First-principles data

[HSE] LiIBr2 (space group P6_3/mmc): theoretical direct gap E_g,dir = 1.930 eV, m_h* (harmonic average over directions) = 1.210 m_0